Simulation summary

Task: estimate the DD-PBE0 on HSE06 geometries result for a Ga-for-Al substitution neighboring a C-for-N substitution (Ga_Al–C_N) in w-aluminium nitride (charge 0, spin 1/2, about C1 symmetry, nucleus: Al with 3 N at 1.88 to 1.91 Å and 1 C at 1.94 Å, 1.94 Å from the atom with the most spin).
Answer: quadrupole coupling eQVzz/h of ²⁷Al 4.23 MHz and net spin on the atom (in its Voronoi cell) 0.011 electrons

Task: estimate the HSE06 result for an O vacancy near the interface of SiO2 on relaxed Si0.25Ge0.75(001) (0.1 Å into the Si0.25Ge0.75 from interface 1, total charge 0, reaction: Si-Si + H2 → Si-H + H-Si) (remark: one path at one site in one model; may include a change elsewhere in the stack; the reactants have a lower arrangement; not checked against measurements).
Answer: energy of the initial state relative to the neutral site alone and H2 in the gas 0.21 eV

Task: estimate the PBEsol ΔSCF on r2SCAN+rVV10 geometries result for an O atom (bonded to O, and to As of the surface) of intact adsorbed O2 on clean In0.5Ga0.5As(110) surface (at a coverage of 0.69/nm²) (remark: its lab check passed, but had no case like this; the alloy is an ordered stand-in; a bond of the surface opens; less sure, as electrons probably drifted into a level that the hole pulls down).
Answer: core-level O 1s binding energy (from the vacuum level of the adsorbate-free surface, calibrated to one measured line) 536.54 eV

Q: What does r2SCAN give for an In atom (neighbours O at 2.12, 2.14, 2.18, 2.21 and 2.25 Å; nearest metal In at 3.27 Å; 4.9 Å from the defect) at an O vacancy (charge +1; the missing O was bonded to 2 In, 1 Ga and 1 Zn; nearest metals Zn at 1.9 Å, Ga at 2.0 Å, In at 2.5 Å, In at 2.7 Å and Ga at 3.2 Å) in amorphous In-Ga-Zn oxide (In:Ga:Zn = 4:1:1) (remark: a learned potential made the glass; the structure isn't a minimum in HSE06; this form is never the stable one in HSE06)?
A: The net s spin on the atom (in its PAW sphere) is 0.001 electrons, the net p spin on the atom (in its PAW sphere) is 0.001 electrons and the net d spin on the atom (in its PAW sphere) is 0.001 electrons.

Q: What does r2SCAN+rVV10 on rescaled r2SCAN geometries give for Br bound to the C vacancy in tungsten monocarbide in P-6m2 (Br adjacent to 6 W and 8 C, including the cost of creating the C vacancy, relative to gas-phase Br2 and pure carbon) (remark: not checked against measurements)?
A: The solution energy (without zero-point energy) is 5.63 eV and the solution energy (with zero-point energy from r2SCAN) is 5.68 eV.

Q: What does r2SCAN ΔSCF give for an In atom (neighbours O at 2.16, 2.23, 2.24, 2.27 and 2.29 Å; H at 1.86 Å; nearest metal Zn at 3.16 Å; 1.86 Å from the defect) at an O vacancy holding one H (charge +1; as H on metal; the missing O was bonded to 2 In and 2 Zn; nearest metals Zn at 2.2 Å, Zn at 2.3 Å, In at 2.3 Å, In at 2.6 Å and In at 3.0 Å) in amorphous InZnO_x (In/Zn = 2/1) (remark: not checked against measurements; a learned potential made the glass; without the cell's charged background, about 0.2 eV higher per unit of positive charge)?
A: The core-level In 3d binding-energy shift (relative to its element's mean in the defect-free film) is -0.08 eV.

Q: What does HSE06 give for a Sc-for-Zr substitution neighboring a Cl-for-O substitution (Sc_Zr–Cl_O) in baddeleyite (zirconium(IV) oxide) (charge +1, spin 1/2, on the O site with 3 Zr at a mean 2.09 Å, about C1 symmetry, nucleus: O with 4 Zr at 2.16 to 2.27 Å, 2.82 Å from the atom with the most spin) (remark: this charge is never the stable one)?
A: The isotropic ¹⁷O hyperfine coupling a is -4.48 MHz, the axial ¹⁷O hyperfine coupling b (A∥ = a + 2b) is -3.69 MHz, the quadrupole coupling eQVzz/h of ¹⁷O is -0.87 MHz, the field-gradient asymmetry η is 0.20, the net spin on the atom (in its Voronoi cell) is 0.019 electrons and the net s spin on the atom (in its PAW sphere) is 0.001 electrons.

Task: estimate the r2SCAN on r2SCAN+rVV10 geometries result for an Al atom (in CH2Al; bonded to C, and to 3 O of the surface) of the adsorbed product of the step O-AlMe2* → O-Al(CH2)* + CH4 (earlier: AlMe3 monomer binds at O-H and loses Me as CH4) on hydroxyl-covered (0001) face of alpha-Al2O3 bearing 15.3 bridged OH groups per square nanometre (at a coverage of 0.73/nm²) (remark: the product may have lower forms).
Answer: Bader charge of Al (ground state) 2.26 e, Bader charge of Al (with the core hole, counting its charge) 2.37 e and adsorbate's gain of Bader electrons with the core hole (which overstates the charge transfer) 0.35

Q: What does r2SCAN on HSE06 geometries give for Mg on Si's site next to P on Si's site in 4H-SiC in P63mc (4H polytype, charge 0, spin 1/2, on the quasi-cubic site of Si and the quasi-cubic site of Si, about C1 symmetry, nucleus: P with 4 C at 1.74 to 1.84 Å, part of the defect, 3.79 Å from the atom with the most spin) (remark: the isotropic part lacks core polarization)?
A: The isotropic ³¹P hyperfine coupling a is -4.99 MHz and the axial ³¹P hyperfine coupling b (A∥ = a + 2b) is 0.50 MHz.

Task: estimate the HSE06 result for an Au-for-Si substitution (Au_Si) in zincblende SiGe (an ordered alloy, charge 0, spin 1/2, about Cs symmetry, nucleus: Si with 4 Ge at 2.39 to 2.40 Å, 4.64 Å from the atom with the most spin, mean of 2 alike) (remark: not the lowest state that a search found; the ground state is unsure; sensitive to the k-mesh; rough, as it's sensitive to the k-mesh; the isotropic part lacks core polarization).
Answer: principal ²⁹Si hyperfine value (smallest in size) -10.5 MHz, principal ²⁹Si hyperfine value (middle in size) -10.9 MHz and principal ²⁹Si hyperfine value (largest in size) -20.1 MHz

Q: What does CCSD(T)//ωB97X-D3(BJ) give for the gas-phase protolysis HfI4 + CH3CH2OH → Hf(CH3CH2O)I3 + HI (remark: the same calculation in ωB97M-V missed its lab check on transition metals' reaction enthalpies)?
A: The reaction enthalpy at 298 K is -27.5 kJ/mol.

Q: What does RPBE give for a single magnesium atom on the (0001) face of osmium (remark: the same calculation in r2SCAN+rVV10 missed its lab check on barriers)?
A: The hopping diffusion barrier in the easiest direction is 0.088 eV.